Simulation summary

With an optimally tuned hybrid (PBE-based, with a spin-orbit correction), we obtain for rhombohedral RbLiPb$_{2}$Te$_{3}$ (space group R3m) a min. direct gap minus E$_{g}$ (optimally tuned hybrid DFT) of 0.03 eV.

Calculations on tetragonal ThGeTe (space group P4/nmm) with r²SCAN+rVV10 yield a net magnetization of 0.0 Bohr magnetons per atom.

With r²SCAN, we obtain for 312 MAX phase Ti$_{3}$GeC$_{2}$ a logarithmic moment ω$_{log}$ of the Eliashberg spectral function at the r2SCAN level of 29.8 meV and a twice the first moment of the Eliashberg function α²F(ω) in r2SCAN of 482 meV².

With r²SCAN, we obtain for orthorhombic CaPdAu (space group Pnma) a total solar absorptance of a smooth, flat surface of 46 %, a plasmonic FOM (−Re ε/Im ε) at 555 nm of 0.12, an optical reflectivity at a wavelength of 555 nm of 53 %, a visible light transmittance of a film 10 nm thick of 35 % and a reflectance contrast between polarisations at 555 nm of 7 points.

Calculations on rhombohedral Hg$_{6}$(B$_{3}$O$_{6}$)(BO$_{3}$) (space group R3) with r²SCAN with independent particles and HSE06's gap, at 589 nm yield a refractive-index anisotropy Δn at 589 nm (when below the direct energy gap) of 0.172 and a refractive index at 589 nm (for photon energies below the direct gap) of 2.16.

Calculations on rock salt ScAs (space group Fm-3m) with r²SCAN yield an unscreened plasma frequency ω$_{p}$ from the r²SCAN functional of 2.60 eV, a ρ(300 K) for 8 nm × 8 nm wire from r2SCAN of 68.4 uOhm cm, a phonon-limited resistivity at 77 K from the Ziman formula (r2SCAN) of 1.77 uOhm cm, a phonon-limited temperature coefficient of resistivity α (r2SCAN, 300 K) of 0.39 % per K, a r2SCAN Drude scattering time τ at 300 K of 40.3 fs and a resistivity anisotropy ρ$_{max}$/ρ$_{min}$ (r2SCAN) of 1.

With a calculation of effective masses (r²SCAN on HSE06's structure, without spin-orbit coupling), we obtain for orthorhombic Sr$_{3}$SnSeS$_{3}$ (space group Pmn2$_{1}$) a minimum eigenvalue of the hole effective-mass tensor of 0.11 m_e, an effective hole mass m$_{h}$* along the direction of largest mass of 27.88 m_e, a vertical energy spacing from the valence band edge to the next band below of 0.38 eV, a minimum CB to CB+1 separation ΔE$_{min}$ around the CBM of 0.05 eV, a minimum splitting between the top two valence bands near the VBM of 0.08 eV and a magnitude of the exchange splitting of the conduction band edge of 0.00 eV.

With r²SCAN+rVV10, we obtain for trigonal KSrIr (space group P-3m1) a formation enthalpy of -0.2 eV per atom.

Calculations on orthorhombic Cs$_{2}$Cu$_{2}$GeS$_{4}$ (space group C222) with rev-vdW-DF2 yield a net magnetization of 0.0 Bohr magnetons per atom.

With GGA-PBE, we obtain for rhombohedral TiTa$_{6}$W (space group R3m) a formation enthalpy of 0.0 eV per atom.

Calculations on trigonal Ag$_{3}$In(CN)$_{6}$ (space group P-31m) with r²SCAN yield a formation enthalpy of 0.4 eV per atom.

Calculations on cubic PdB (space group P2$_{1}$3) with r²SCAN yield a formation enthalpy of 0.2 eV per atom.

With r²SCAN+U, we obtain for monoclinic Li$_{3}$CoF$_{5}$ (space group P2$_{1}$/c) (remark: the magnetic order is undecided) a largest atomic magnetic moment of 2.62 μ_B, a μ_0M_s of 0.00 T and a FM stabilisation energy against the most favourable competing order of -1 meV per magnetic atom.

With HSE, we obtain for tetragonal PbBeF$_{4}$ (space group I-42m) a calculated band-gap energy of 6.2 eV.

Calculations on LiLa4AgO8 (space group Cmmm) with r²SCAN yield a net magnetization of 0.0 Bohr magnetons per atom.

With rev-vdW-DF2, we obtain for rhombohedral LiHF$_{2}$ (space group R-3m) a density of 2.22 g/cm^3 and an energy relative to the most stable decomposition products of -23 meV/atom. When it is measured, the density is 2.22 g/cm³.